Calculated properties

VPtSi (space group F-43m) / GGA-PBE / ΔE_f -0.4 eV per atom